{"compound": "V on Pd's site in amorphous Pd80Si20", "system": "mean over sites", "method": "r2SCAN", "remark": "this method missed its lab check; a learned potential made the glass; some hops differ from the host atom's; only 2 sites gave a value; sites were chosen for an easy hop of the host's atom", "relative activation energy for vacancy hopping vs Pd (barrier difference less binding) [eV]": -0.06}